Calculated properties

According to TASK, an O vacancy near the interface of SiO2 on 4H-SiC, polar (0001)/(000-1) faces (3.1 Å into the amorphous SiO2 from interface 1, the Si face, (0001), of 4H-SiC against SiO2) (remark: one site in one model; one charge is only metastable; the same calculation in HSE06 missed its lab check) has a +1/0 trap level above the valence band edge of 4H-SiC of -0.58 eV.